- RhAl (No. 221), silicon impurity atoms dissolved, rich limits set by the pure elements or spontaneous vacancies, ignoring other compounds: PBEsol on r2SCAN geometries (remark: the same calculation in r2SCAN missed its lab check; this route is in doubt) activation energy for Rh-vacancy-mediated diffusion at equilibrium under Rh-rich conditions, referenced to the most stable site 9.45 eV, equilibrium E_a for Rh-vacancy-assisted diffusion from the ground-state site, Al-rich 3.65 eV